Relaxed structures from a DFT study of these cases:
- an N vacancy with added 2 H near the interface of Si3N4 on Si(001)
- an N vacancy near the interface of Si3N4 on Si(001)

They can include metastable forms and reference structures, such as a clean host or a free molecule. Learned potentials proposed many of the starting structures, and made any amorphous part.

A periodic cell (H20N71Si163, charge +1), relaxed in HSE06:
254
Lattice="11.5491 0 0 0 11.5491 0 0.5542 0.4135 28.1478" pbc="T T T"
N 6.854 3.528 0.035
N 11.397 5.012 0.094
Si 6.571 8.933 0.062
N 6.559 10.618 0.146
H 0.08 5.984 0.254
N 4.035 3.964 0.476
N 4.156 0.196 0.592
Si 9.723 0.445 0.825
Si 9.924 4.541 0.988
Si 9.727 8.46 0.972
Si 2.479 3.478 1.158
Si 5.638 3.803 1.224
Si 2.545 11.518 1.258
Si 2.819 7.728 1.354
Si 5.645 11.4 1.436
Si 5.213 7.824 1.569
Si 9.97 2.362 2.231
Si 2.123 5.667 2.356
Si 9.774 6.381 2.377
Si 5.888 5.802 2.526
Si 9.637 10.193 2.491
Si 5.987 1.915 2.583
Si 2.167 9.639 2.598
Si 2.27 1.813 2.711
Si 5.719 9.668 2.95
Si 8.033 2.16 3.73
Si 0.183 6.054 3.71
Si 0.203 2.15 3.799
Si 7.878 6.05 3.78
Si 0.101 9.882 3.781
Si 3.964 5.771 3.896
Si 7.83 9.847 3.964
Si 4.145 1.932 4.066
Si 3.841 9.736 4.238
Si 0.181 4.11 5.119
Si 7.929 4.078 5.122
Si 0.164 0.225 5.202
Si 7.893 0.272 5.231
Si 0.165 7.925 5.15
Si 7.854 7.885 5.25
Si 4.045 3.929 5.311
Si 3.947 7.697 5.325
Si 4.003 0.126 5.505
Si 9.825 4.06 6.523
Si 9.807 0.182 6.606
Si 2.06 4.034 6.57
Si 6.02 4.034 6.565
Si 2.019 7.847 6.619
Si 5.929 7.84 6.603
Si 9.808 7.86 6.56
Si 2.009 0.205 6.696
Si 6.013 0.189 6.69
Si 9.808 2.153 7.92
Si 9.808 5.951 7.94
Si 2.034 2.157 7.991
Si 5.975 2.151 7.983
Si 2.049 5.935 7.965
Si 5.965 5.934 7.962
Si 2.063 9.769 7.977
Si 5.968 9.758 7.977
Si 9.801 9.771 7.954
Si 4.005 2.158 9.295
Si 7.906 2.155 9.319
Si 11.705 5.938 9.34
Si 4.005 5.961 9.286
Si 7.884 5.953 9.314
Si 7.879 9.742 9.341
Si 4.014 9.777 9.307
Si 11.68 2.156 9.352
Si 11.711 9.748 9.352
Si 4.011 0.189 10.594
Si 7.885 0.187 10.601
Si 11.709 0.178 10.623
Si 3.995 4.075 10.679
Si 7.877 4.071 10.714
Si 11.707 4.067 10.741
Si 4.009 7.85 10.699
Si 7.865 7.823 10.74
Si 11.717 7.823 10.747
Si 5.944 0.226 11.919
Si 2.095 0.211 11.952
Si 5.911 4.091 12.039
Si 9.792 11.675 11.962
Si 2.104 4.087 12.088
Si 9.79 4.08 12.091
Si 2.11 7.835 12.116
Si 5.912 7.833 12.099
Si 9.787 7.791 12.11
Si 2.13 2.112 13.343
Si 5.877 2.132 13.304
Si 9.801 2.063 13.257
Si 2.066 9.86 13.32
Si 5.976 9.875 13.275
Si 9.785 9.767 13.355
Si 2.129 5.934 13.592
Si 5.876 5.917 13.556
Si 9.791 5.926 13.594
Si 7.851 2.025 14.516
Si 11.715 2.032 14.59
Si 4.04 10.026 14.558
Si 7.856 9.749 14.687
Si 11.703 9.782 14.704
Si 4.013 2.208 14.769
Si 7.801 5.855 14.922
Si 11.754 5.927 14.981
Si 4.014 5.931 15.098
Si 7.84 11.738 15.927
Si 4.117 8.223 15.958
Si 11.643 11.728 16.007
Si 4 0.295 16.096
Si 7.848 3.741 16.064
Si 11.68 3.796 16.1
Si 7.769 7.877 16.155
Si 11.845 7.982 16.233
Si 3.969 3.824 16.544
H 9.619 9.789 17.17
Si 9.689 0.668 17.272
Si 9.76 3.147 17.295
Si 9.757 8.292 17.3
Si 2.36 8.689 17.379
Si 5.997 11.742 17.366
Si 1.995 11.796 17.379
Si 5.894 8.559 17.451
Si 6.134 3.234 17.612
Si 1.783 3.318 17.713
N 6.075 10.169 18.157
N 2.148 10.26 18.243
N 1.631 1.647 18.466
N 6.186 1.613 18.459
N 2.768 7.448 18.544
N 5.64 7.427 18.749
H 6.866 10.126 18.807
N 9.752 3.982 18.9
N 6.631 4.392 18.881
N 1.298 4.525 18.937
H 6.404 6.774 18.881
H 11.587 7.229 18.919
N 3.98 5.117 19.385
Si 4.175 6.845 19.391
N 11.201 9.847 19.411
Si 9.977 11.095 19.353
Si 1.369 7.367 19.548
Si 9.907 8.648 19.611
Si 8.168 4.128 19.675
Si 11.298 4.233 19.755
Si 1.298 10.148 19.771
H 7.777 11.801 19.871
Si 0.785 1.357 20.013
Si 6.844 1.341 20.095
Si 5.328 4.268 20.054
N 8.847 9.987 20.091
N 10.693 0.813 20.206
Si 2.44 4.912 20.229
H 4.876 2.856 20.278
H 10.08 1.595 20.39
N 0.472 2.901 20.637
N 1.706 8.752 20.561
N 7.615 2.76 20.662
N 1.739 6.346 20.82
N 1.629 11.548 20.786
H 6.222 8.858 20.893
H 4.056 10.307 20.861
N 9.352 7.737 21.006
N 8.359 5.088 21.114
N 4.183 7.11 21.185
N 10.935 5.038 21.278
N 5.941 0.705 21.506
Si 2.616 7.705 21.535
N 5.707 4.871 21.628
H 6.56 5.427 21.632
Si 8.424 9.213 21.584
Si 9.609 6.144 21.709
N 6.683 9.329 21.671
N 3.075 4.337 21.754
N 4.034 10.437 21.874
Si 11.226 3.452 22.027
Si 8.271 3.616 22.01
Si 4.288 5.631 22.178
Si 2.657 11.462 22.202
N 3.216 1.601 22.324
N 9.742 2.746 22.336
Si 5.732 10.602 22.303
Si 4.892 1.649 22.416
H 11.614 8.738 22.478
Si 2.496 3.128 22.823
H 11.035 11.566 22.811
N 11.332 7.957 23.057
N 2.441 8.084 23.115
N 0.819 3.018 23.196
N 8.996 9.535 23.23
N 9.305 6.414 23.441
N 8.003 3.813 23.718
Si 9.844 8.079 23.837
N 2.121 10.86 23.787
N 10.909 11.529 23.82
N 8.241 0.938 23.88
N 5.469 2.023 23.935
Si 9.114 2.416 23.893
N 4.24 5.909 23.884
Si 1.136 7.431 23.935
N 6.078 10.835 24.007
N 1.389 5.786 24.082
H 4.463 7.946 24.198
Si 9.256 11.069 24.197
Si 2.688 9.258 24.311
N 3.094 3.514 24.362
Si 6.649 0.856 24.528
H 0.627 5.277 24.522
Si 8.405 5.329 24.501
Si 2.847 5.197 24.745
N 4.329 8.838 24.662
Si 12.001 2.747 24.835
Si 0.817 11.549 24.778
N 7.045 6.287 24.895
N 10.294 2.537 25.045
Si 5.492 5.644 25.022
Si 4.446 2.809 25.148
N 1.427 8.45 25.318
Si 5.582 9.76 25.299
N 1.311 1.493 25.535
N 10.116 8.406 25.554
N 5.227 4.154 25.814
N 11.962 4.091 25.887
N 8.813 10.828 25.864
N 9.123 4.884 26.024
N 11.914 10.72 26.148
N 6.592 0.991 26.24
Si 10.322 3.729 26.249
N 6.992 8.836 26.278
Si 11.679 9.046 26.26
N 3.926 1.719 26.352
Si 6.771 7.073 26.448
Si 8.831 9.215 26.363
N 2.816 5.339 26.481
N 4.751 10.571 26.514
N 5.185 6.537 26.553
Si 5.04 0.612 27.034
Si 2.3 1.715 26.97
H 4.06 10.015 26.998
Si 4.436 5.09 27.089
Si 8.022 11.915 27.077
Si 1.42 4.573 27.161
H 10.277 3.229 27.623
Si 8.582 5.074 27.693
N 7.787 6.576 27.692
Si 12 11.073 27.835
N 9.054 1.315 27.919
N 2.065 3.188 27.941
N 11.605 9.252 28.02
N 2.034 11.883 28.013
H 7.749 2.976 28.139
H 8.377 7.303 28.082
H 3 8.329 28.07
N 8.849 8.985 28.065

A periodic cell (H20N71Si163, charge +1), relaxed in HSE06:
254
Lattice="11.5491 0 0 0 11.5491 0 0.5542 0.4135 28.1478" pbc="T T T"
N 6.88 3.521 0.034
N 11.426 5.033 0.065
Si 6.58 8.928 0.061
H 0.099 6.006 0.228
N 6.583 10.612 0.161
N 4.055 3.97 0.45
N 4.171 0.202 0.588
Si 9.73 0.456 0.827
Si 9.955 4.547 0.959
Si 9.733 8.47 0.981
Si 2.498 3.491 1.135
Si 5.652 3.802 1.209
Si 2.559 11.53 1.25
Si 2.826 7.731 1.35
Si 5.654 11.397 1.434
Si 5.218 7.823 1.568
Si 9.984 2.373 2.224
Si 2.134 5.668 2.349
Si 9.787 6.377 2.365
Si 5.896 5.797 2.519
Si 9.638 10.203 2.497
Si 5.995 1.916 2.577
Si 2.17 9.647 2.588
Si 2.283 1.827 2.697
Si 5.72 9.666 2.951
Si 8.042 2.164 3.723
Si 0.191 6.048 3.705
Si 0.215 2.151 3.792
Si 7.889 6.045 3.772
Si 0.105 9.88 3.777
Si 3.971 5.766 3.89
Si 7.831 9.846 3.965
Si 4.152 1.934 4.06
Si 3.839 9.733 4.234
Si 0.185 4.106 5.118
Si 7.933 4.075 5.121
Si 0.168 7.92 5.145
Si 0.168 0.225 5.197
Si 7.895 0.273 5.228
Si 7.859 7.88 5.244
Si 4.045 3.926 5.31
Si 3.947 7.692 5.32
Si 4.003 0.125 5.498
Si 9.829 4.053 6.524
Si 9.809 0.179 6.602
Si 2.06 4.027 6.573
Si 6.02 4.03 6.562
Si 2.019 7.838 6.617
Si 5.93 7.833 6.595
Si 9.811 7.853 6.558
Si 2.01 0.2 6.694
Si 6.012 0.186 6.685
Si 9.808 2.144 7.924
Si 9.808 5.944 7.941
Si 2.03 2.148 7.994
Si 5.97 2.146 7.98
Si 2.045 5.928 7.969
Si 5.962 5.929 7.959
Si 2.062 9.76 7.974
Si 5.966 9.751 7.968
Si 9.802 9.765 7.95
Si 4.001 2.149 9.297
Si 7.899 2.147 9.316
Si 7.879 5.945 9.311
Si 11.7 5.927 9.348
Si 4.003 5.953 9.287
Si 7.875 9.734 9.335
Si 4.013 9.767 9.301
Si 11.679 2.139 9.361
Si 11.71 9.737 9.351
Si 4.008 0.175 10.592
Si 7.874 0.178 10.595
Si 11.711 0.158 10.636
Si 3.988 4.066 10.679
Si 7.866 4.064 10.712
Si 11.699 4.052 10.748
Si 4.004 7.842 10.698
Si 7.857 7.815 10.736
Si 11.706 7.816 10.754
Si 5.936 0.211 11.921
Si 2.104 0.189 11.966
Si 5.901 4.08 12.041
Si 9.778 11.659 11.956
Si 2.099 4.071 12.092
Si 9.775 4.063 12.093
Si 2.105 7.828 12.116
Si 5.907 7.822 12.099
Si 9.77 7.783 12.115
Si 9.791 2.041 13.254
Si 5.876 2.116 13.304
Si 2.071 9.839 13.345
Si 5.968 9.859 13.282
Si 2.139 2.096 13.35
Si 9.748 9.762 13.361
Si 2.112 5.928 13.587
Si 5.865 5.908 13.558
Si 9.771 5.912 13.592
Si 7.845 1.982 14.518
Si 11.712 2.025 14.576
Si 4.054 9.989 14.595
Si 7.822 9.732 14.721
Si 11.672 9.797 14.686
Si 4.025 2.187 14.782
Si 7.785 5.805 14.929
Si 11.734 5.928 14.973
Si 3.993 5.912 15.094
Si 4.07 8.182 16.016
Si 7.802 11.721 15.971
Si 11.619 11.734 16.005
Si 3.988 0.273 16.116
Si 7.84 3.687 16.067
Si 11.693 3.793 16.077
Si 7.755 7.823 16.167
Si 11.77 8.002 16.204
Si 3.975 3.828 16.537
H 9.547 9.808 17.14
Si 9.671 0.675 17.278
Si 9.786 3.145 17.28
Si 9.71 8.321 17.319
Si 2.237 8.773 17.333
Si 1.97 0.272 17.377
Si 5.955 11.717 17.428
Si 5.899 8.479 17.487
Si 6.12 3.229 17.632
Si 1.802 3.323 17.691
N 6.051 10.094 18.202
N 2.096 10.299 18.254
N 6.104 1.638 18.512
N 1.639 1.669 18.451
N 2.588 7.574 18.526
N 6.8 4.514 18.72
N 9.831 3.999 18.871
N 1.36 4.539 18.908
H 6.824 10.079 18.877
H 11.447 7.21 18.965
N 5.631 7.346 18.984
N 4.003 5.34 19.275
Si 3.923 7.063 19.44
N 11.159 9.882 19.374
Si 9.945 11.141 19.372
Si 8.252 4.144 19.634
Si 5.683 5.42 19.596
Si 1.229 7.415 19.575
Si 9.872 8.695 19.626
H 7.826 0.32 19.744
Si 11.362 4.25 19.743
H 6.034 7.888 19.758
Si 1.246 10.189 19.794
Si 0.813 1.376 20.013
Si 6.866 1.353 20.106
N 10.71 0.855 20.181
Si 2.515 4.944 20.174
N 8.835 10.035 20.151
H 10.109 1.636 20.405
N 7.678 2.784 20.587
N 0.525 2.924 20.621
N 1.542 8.774 20.615
N 1.748 6.362 20.764
N 1.632 11.569 20.797
H 4.052 10.248 20.883
N 9.355 7.751 21.008
N 8.435 5.084 21.084
N 4.072 7.296 21.187
N 10.987 5.055 21.266
N 5.809 5.395 21.289
N 6.025 0.667 21.5
H 5.277 3.082 21.541
Si 2.488 7.754 21.574
Si 8.413 9.211 21.613
N 6.661 9.292 21.644
N 3.152 4.401 21.689
H 6.734 5.462 21.684
Si 9.66 6.157 21.704
H 6.167 8.447 21.93
N 4.045 10.439 21.883
Si 11.278 3.464 22.016
Si 8.345 3.6 21.956
Si 4.328 5.733 22.079
Si 2.713 11.519 22.213
N 3.28 1.614 22.28
Si 5.015 1.856 22.283
N 9.797 2.73 22.309
Si 5.745 10.645 22.272
H 11.636 8.769 22.562
Si 2.575 3.134 22.748
H 11.056 11.545 22.816
N 11.349 7.95 23.083
N 0.887 3.047 23.164
N 2.424 8.102 23.155
N 9.013 9.522 23.25
N 9.335 6.409 23.429
N 8.034 3.815 23.656
N 4.326 5.9 23.802
N 2.14 10.881 23.796
N 10.925 11.517 23.824
N 8.261 0.932 23.886
N 5.495 1.975 23.936
Si 9.14 2.402 23.865
Si 9.859 8.075 23.858
Si 1.143 7.436 23.994
N 6.099 10.813 24.002
N 1.439 5.793 24.061
H 4.444 7.933 24.241
Si 9.27 11.068 24.211
N 3.154 3.52 24.3
Si 2.693 9.288 24.331
Si 6.644 0.843 24.52
H 0.697 5.254 24.503
Si 8.435 5.315 24.476
Si 2.91 5.189 24.687
N 4.327 8.837 24.684
Si 0.502 2.77 24.798
Si 0.836 11.563 24.782
N 7.088 6.293 24.869
N 10.338 2.552 24.996
Si 5.539 5.638 24.988
Si 4.494 2.784 25.098
Si 5.59 9.77 25.293
N 1.438 8.464 25.359
N 1.332 1.512 25.527
N 10.13 8.402 25.572
N 5.257 4.151 25.775
N 11.989 4.111 25.857
N 8.837 10.828 25.88
N 9.136 4.859 26.002
N 6.612 0.976 26.244
Si 10.355 3.722 26.219
N 11.923 10.741 26.157
N 3.948 1.743 26.349
N 7.008 8.835 26.283
Si 11.685 9.068 26.281
N 2.857 5.333 26.43
Si 6.8 7.072 26.428
Si 8.842 9.216 26.374
N 5.215 6.53 26.515
N 4.766 10.577 26.518
Si 5.053 0.624 27.025
Si 2.325 1.735 26.957
Si 4.469 5.078 27.049
H 4.063 10.026 26.99
Si 1.451 4.595 27.125
Si 8.032 11.915 27.082
H 10.324 3.217 27.593
Si 8.604 5.063 27.672
N 7.811 6.565 27.673
Si 12.012 11.097 27.841
N 9.06 1.323 27.924
N 2.079 3.212 27.926
N 11.611 9.277 28.036
N 2.047 11.907 28.008
H 7.776 2.968 28.142
H 8.394 7.293 28.073
H 3.009 8.326 28.065
N 8.858 8.975 28.075

A periodic cell (H20N71Si163, net moment 1 μB), relaxed in HSE06:
254
Lattice="11.5491 0 0 0 11.5491 0 0.5542 0.4135 28.1478" pbc="T T T"
N 6.86 3.512 0.041
N 11.402 5.011 0.094
Si 6.574 8.913 0.056
H 0.067 5.99 0.234
N 6.582 10.595 0.177
N 4.033 3.955 0.475
N 4.161 0.178 0.604
Si 9.728 0.435 0.827
Si 9.927 4.535 0.979
Si 9.728 8.451 0.973
Si 2.478 3.47 1.153
Si 5.636 3.789 1.218
Si 2.549 11.508 1.261
Si 2.822 7.718 1.359
Si 5.649 11.38 1.442
Si 5.215 7.815 1.572
Si 9.974 2.356 2.228
Si 2.123 5.657 2.357
Si 9.776 6.371 2.377
Si 5.886 5.789 2.523
Si 9.637 10.184 2.495
Si 5.987 1.903 2.582
Si 2.167 9.63 2.602
Si 2.273 1.807 2.711
Si 5.717 9.653 2.96
Si 8.035 2.154 3.727
Si 0.183 6.046 3.711
Si 0.205 2.144 3.798
Si 7.878 6.042 3.778
Si 0.1 9.873 3.784
Si 3.964 5.762 3.896
Si 7.83 9.838 3.967
Si 4.148 1.926 4.066
Si 3.839 9.728 4.244
Si 0.181 4.103 5.12
Si 7.929 4.072 5.121
Si 0.163 0.219 5.202
Si 7.893 0.266 5.231
Si 0.165 7.917 5.152
Si 4.045 3.922 5.312
Si 3.946 7.689 5.328
Si 7.854 7.876 5.25
Si 4.003 0.121 5.507
Si 9.825 4.055 6.523
Si 9.807 0.178 6.607
Si 2.06 4.029 6.572
Si 6.02 4.03 6.565
Si 2.018 7.84 6.621
Si 5.928 7.834 6.604
Si 9.808 7.854 6.562
Si 2.009 0.201 6.697
Si 6.013 0.185 6.691
Si 9.807 2.15 7.921
Si 9.808 5.946 7.942
Si 5.974 2.147 7.984
Si 2.033 2.153 7.994
Si 2.049 5.93 7.968
Si 5.965 5.93 7.964
Si 2.063 9.764 7.978
Si 5.967 9.754 7.977
Si 9.801 9.767 7.955
Si 4.004 2.157 9.298
Si 7.905 2.154 9.32
Si 11.705 5.935 9.342
Si 4.005 5.958 9.289
Si 7.883 5.951 9.316
Si 7.879 9.74 9.342
Si 4.014 9.775 9.308
Si 11.679 2.154 9.354
Si 11.711 9.745 9.353
Si 4.01 0.187 10.596
Si 7.884 0.186 10.601
Si 11.709 0.177 10.623
Si 3.994 4.074 10.682
Si 7.875 4.071 10.717
Si 11.707 4.066 10.744
Si 4.008 7.848 10.701
Si 7.864 7.822 10.743
Si 11.717 7.821 10.749
Si 5.943 0.227 11.92
Si 2.094 0.213 11.954
Si 5.909 4.092 12.043
Si 9.792 11.675 11.96
Si 2.103 4.088 12.093
Si 9.79 4.082 12.092
Si 2.11 7.835 12.12
Si 5.911 7.833 12.103
Si 9.786 7.79 12.112
Si 2.133 2.114 13.348
Si 5.875 2.132 13.307
Si 9.804 2.064 13.254
Si 2.064 9.863 13.322
Si 5.974 9.876 13.277
Si 9.784 9.769 13.354
Si 2.129 5.936 13.598
Si 5.873 5.919 13.562
Si 9.79 5.927 13.597
Si 7.855 2.024 14.51
Si 11.715 2.037 14.591
Si 4.038 10.035 14.559
Si 7.856 9.749 14.687
Si 11.699 9.789 14.705
Si 4.014 2.216 14.776
Si 7.801 5.852 14.925
Si 11.752 5.932 14.985
Si 4.013 5.935 15.109
Si 7.843 11.74 15.922
Si 4.11 8.236 15.962
Si 11.64 11.736 16.01
Si 4.003 0.302 16.102
Si 7.848 3.734 16.06
Si 11.683 3.799 16.102
Si 7.77 7.876 16.156
Si 11.837 7.992 16.234
Si 3.974 3.829 16.561
H 9.608 9.793 17.159
Si 9.687 0.672 17.276
Si 9.761 3.152 17.297
Si 9.752 8.3 17.309
Si 1.993 0.261 17.385
Si 5.895 8.57 17.449
Si 2.349 8.715 17.38
Si 6.007 11.753 17.369
Si 6.147 3.226 17.621
Si 1.783 3.325 17.721
N 6.083 10.177 18.147
N 2.136 10.277 18.245
N 6.204 1.608 18.457
N 1.629 1.657 18.465
N 2.753 7.487 18.544
N 5.634 7.448 18.746
N 6.653 4.426 18.84
H 6.849 10.132 18.826
N 9.755 3.991 18.893
N 1.293 4.534 18.933
H 6.378 6.767 18.854
H 11.58 7.249 18.915
N 3.962 5.17 19.346
Si 4.161 6.884 19.394
N 11.196 9.859 19.406
Si 9.967 11.103 19.363
Si 1.358 7.393 19.552
Si 9.907 8.659 19.625
Si 8.165 4.14 19.666
Si 11.298 4.237 19.759
Si 1.293 10.169 19.786
H 7.815 11.838 19.847
Si 0.792 1.36 20.027
Si 5.318 4.307 19.997
Si 6.839 1.332 20.127
H 4.85 2.909 20.088
N 8.844 9.99 20.099
N 10.693 0.823 20.198
Si 2.443 4.935 20.22
H 10.083 1.603 20.399
N 7.606 2.777 20.645
N 0.467 2.906 20.633
N 1.69 8.769 20.573
N 1.729 6.363 20.812
N 1.632 11.558 20.796
H 6.21 8.849 20.922
H 4.034 10.217 20.899
N 9.356 7.743 21.012
N 8.367 5.096 21.104
N 4.168 7.14 21.18
N 10.938 5.041 21.28
N 5.96 0.694 21.52
N 5.717 4.948 21.546
H 6.559 5.516 21.539
Si 2.604 7.719 21.54
Si 8.408 9.218 21.593
N 3.074 4.354 21.737
Si 9.613 6.146 21.708
N 6.677 9.332 21.688
N 4.033 10.414 21.898
Si 11.228 3.45 22.03
Si 8.258 3.624 21.999
Si 4.293 5.639 22.155
Si 2.699 11.495 22.219
N 3.236 1.589 22.332
Si 4.974 1.897 22.321
N 9.734 2.749 22.328
Si 5.73 10.645 22.297
H 11.623 8.731 22.487
Si 2.526 3.097 22.796
H 11.043 11.536 22.825
N 11.337 7.951 23.064
N 2.439 8.078 23.124
N 0.832 3.018 23.187
N 9.001 9.534 23.237
N 9.305 6.414 23.44
N 7.998 3.817 23.71
Si 9.846 8.079 23.836
N 2.123 10.856 23.8
N 10.909 11.521 23.833
N 8.237 0.933 23.905
Si 9.104 2.41 23.884
N 4.252 5.895 23.869
Si 1.139 7.422 23.944
N 5.458 1.956 23.985
N 6.099 10.805 24.018
N 1.396 5.778 24.081
H 4.457 7.945 24.205
Si 9.252 11.069 24.208
Si 2.687 9.26 24.312
N 3.1 3.499 24.351
Si 6.625 0.837 24.541
H 0.634 5.263 24.509
Si 8.404 5.326 24.493
Si 2.857 5.174 24.728
N 4.318 8.823 24.692
Si 12.011 2.746 24.822
Si 0.825 11.543 24.783
N 7.046 6.282 24.898
N 10.298 2.541 25.026
Si 5.494 5.629 25.015
Si 4.459 2.776 25.132
N 1.426 8.44 25.327
Si 5.578 9.757 25.294
N 1.303 1.491 25.548
N 10.119 8.394 25.559
N 5.222 4.142 25.81
N 11.962 4.087 25.886
N 8.825 10.817 25.884
N 9.122 4.879 26.021
Si 10.323 3.723 26.234
N 11.919 10.714 26.157
N 6.598 0.962 26.268
N 6.997 8.823 26.297
Si 11.68 9.04 26.261
N 3.925 1.726 26.382
Si 6.769 7.06 26.449
Si 8.835 9.202 26.368
N 2.818 5.324 26.473
N 4.76 10.559 26.53
N 5.185 6.523 26.554
Si 5.038 0.606 27.038
Si 2.3 1.713 26.974
H 4.037 10.014 26.977
Si 4.437 5.072 27.077
Si 8.023 11.899 27.09
Si 1.421 4.571 27.154
H 10.269 3.224 27.61
Si 8.581 5.061 27.687
N 7.779 6.558 27.702
Si 12.004 11.064 27.839
N 9.052 1.306 27.935
N 2.052 3.187 27.953
N 11.607 9.244 28.027
N 2.033 11.881 28.024
H 7.753 2.959 28.141
H 8.379 7.286 28.076
H 2.998 8.319 28.077
N 8.853 8.96 28.071
